DFT results

Within DD-PBE0, N on O's site in amorphous In-Zn oxide (In:Zn = 1:2) (mean over sites) (remark: a learned potential made the glass; not checked against measurements, and a related check on crystals missed; a single hole may be bound too weakly) is found to have an effective electron–electron correlation energy U of -0.22 eV.
Within RPBE + Boltzmann transport with electron-phonon scattering, L12 TaIr₃ (remark: the same calculation in r2SCAN missed its lab check) is found to have a resistivity due to electron-phonon scattering at 295 K of 8.87 μΩ-cm and an electron mean free path λ at 295 K, from the ρλ product and the phonon-limited resistivity of 15.3 nm.
An O atom (bonded to 1 In and 2 Ga; 3.36 Å from the defect) at an O vacancy holding one H (charge -1; as H on metal; the missing O was bonded to 1 In and 2 Ga; nearest metals Ga at 1.8 Å, In at 2.1 Å, Ga at 2.7 Å, In at 3.2 Å and Zn at 3.3 Å) in amorphous multicomponent oxide with In, Ga and Zn cations in a mole ratio of 2:1:1 was studied in DFT-r2SCAN (remark: such values missed their lab check; a learned potential made the glass; it may ionize in a larger cell; metals trap two of the electrons, and in HSE06 such forms are almost never as stable as charge +1; includes a lasting rearrangement of the glass), where its NQCC C_Q for ¹⁷O equals 4.90 MHz and its electric field gradient asymmetry parameter equals 0.26.
A Ga atom (bonded to 4 O; to 5 O without the defect; 3.52 Å from the defect) at an O vacancy holding one H (charge -1; as H on metal; the missing O was bonded to 3 Ga; nearest metals Ga at 1.5 Å, Ga at 1.7 Å, Ga at 2.2 Å, Ga at 2.9 Å and Ga at 3.4 Å) in Ga₂O₃ (amorphous) was studied in LAK on r2SCAN geometries (remark: such values missed their lab check; a learned potential made the glass; metals trap two of the electrons, and in HSE06 such forms are almost never as stable as charge +1; includes a lasting rearrangement of the glass), where its gallium-71 quadrupolar coupling C_Q equals 17.7 MHz.